Simulation summary

When O3-type CrKO2 is calculated with r²SCAN, the bulk modulus is 129 GPa.